crystal & system & method & remark & result \\
\hline
non-crystalline In-Ga oxide of metal composition In:Ga = 1:2 & O atom (bonded to 1 In and 2 Ga at 1.89 to 2.20 Å), defect-free, quenched sample 3 & DFT-r2SCAN & such values missed their lab check; a learned potential made the glass & NQCC C_Q for ¹⁷O 4.61 MHz; asymmetry η$_{Q}$ of the quadrupole coupling tensor 0.49 \\
Cr at the Cu(111)/TiN(111) coincidence interface with Ti-terminated TiN & one solute atom per 0.66 nm², matched at 4:3 surface cells, rotated by 30°, TiN strained by -2.4% and -2.4% & RPBE & not checked against measurements; an idealized interface, with no sites tried inside the TiN & ΔE$_{seg}$ for the most stable segregation site, bulk Cu substitutional reference (negative = attractive) -0.11 eV \\
Ni(PF$_{3}$)$_{4}$* on the Ni-terminated δ-Ni$_{2}$Si(100) surface (axes b < a < c) & - & detailed balance with unit sticking on optB88-vdW//rev-vdW-DF2 & the same calculation in rev-vdW-DF2 missed its lab check on binding energies; some starts fell apart, so it may be short-lived & log10(k$_{d}$/s⁻¹) for desorption at 200 °C 9.4; log10(k$_{d}$/s⁻¹) for desorption at 300 °C 10.7; log10(k$_{d}$/s⁻¹) for desorption at 400 °C 11.6 \\
thermal ALD of Ir on Ir(100) from Ir(C2H4)2(acac), then O3, then H2 & doses: 10 Pa for 2 s then 100 Pa for 10 s then 100 Pa for 10 s, with 5 s purges, acac: acetylacetonate & a mean-field microkinetic model on optB88-vdW//rev-vdW-DF2 (worse than guessing on published processes) & this model missed its lab check; the precursor already loosens a ligand as it lands; the model has no sink for the precursor's carbon, so any that stays limits growth; self-limited growth & net per-cycle Ir growth at 100 °C 1.7 atoms/nm²; net per-cycle Ir growth at 200 °C 1.6 atoms/nm²; net per-cycle Ir growth at 300 °C 1.6 atoms/nm² \\